Computed values

WC run on rocksalt GaSb finished: density of states within about 0.2 eV of the Fermi level = 0.546 states/eV per atom, mean Fermi velocity = 11.69 10⁵ m/s